{"formula": "La3In4Ga2", "sg": "C2/m, monoclinic", "xc": "r²SCAN", "plasma energy [eV]": 3.02, "Fermi-surface rms average of vF [×10⁵ m/s]": 4.28, "λ × ρ0 [×10⁻¹⁶ Ω m²]": 24.4, "plasma frequency along the direction where it is lowest [eV]": 2.88, "ωp,max [eV]": 3.20, "ρλ along the most favorable axis [×10⁻¹⁶ Ω m²]": 21.8}
{"formula": "gallium sesquioxide", "sg": "Ia-3, cubic", "xc": "r²SCAN", "computed minimum direct energy gap [eV]": 3.36, "experiment": "Ga2O3 (β, C2/m): smallest direct gap 4.9 eV (ARPES)"}